Q: What does DFT (r2SCAN) give for Sn substituting for Ge in GeSi4C5 (space group C2) (1 in 4)?
A: The theoretical largest energy gap near the Fermi level is 0.957 eV and the theoretical E_LUMO − E_HOMO is 0.957 eV.

Task: estimate the DFT (r2SCAN) result for Va_O^× (site 5 of 6) in BaLaNbO6Zn (space group P1) (40-atom host supercell).
Answer: theoretical largest energy gap near the Fermi level 1.841 eV and theoretical E_LUMO − E_HOMO 1.841 eV